compound, space group, system, functional, result
Ir3PtCoNi, #6, superlattice with 1/1 periodicity, GGA-PBEsol, average distance from Ni to its 12 nearest neighbors 2.595 angstrom; average distance from Co to its 12 nearest neighbors 2.593 angstrom
Sc2CoNiZn2, Pmma, 2 + 2 superlattice, r²SCAN, average distance from Ni to its 12 nearest neighbors 2.724 angstrom
Ti4Ni3Pt3, #38, superlattice with 1/1 periodicity, r²SCAN, average distance from Ni to its 12 nearest neighbors 2.725 angstrom
Fe2CoNi2Ir7, #65, superlattice with 1/1 periodicity, GGA-PBEsol, average distance from Ni to its 12 nearest neighbors 2.594 angstrom